Calculated properties

When B at the Cu(111)/TaN(0001) coincidence interface with N-terminated WC-type TaN (Γ = 1/0.66 atoms/nm², 4:3 interface supercell, twisted by 30°, TaN lattice strained -0.6% and -0.6%) is calculated with r2SCAN (remark: not checked against measurements; an idealized interface, with no sites tried inside the TaN; the fracture surfaces are metastable), the bulk-to-free-surface segregation energy of an interstitial solute, bulk Cu to TaN fracture surface (negative ⇒ segregation favoured) is -2.97 eV.
We ran r2SCAN on B at the Σ17 (410)[001] symmetric tilt grain boundary in fcc Cu (one solute atom per 0.79 nm²) (remark: not checked against measurements) and found that its free-surface segregation energy, ΔE_seg^FS, relative to interstitial solute in bulk Cu, for the lowest-energy site on either fracture surface (negative = segregation favored) is -1.08 eV.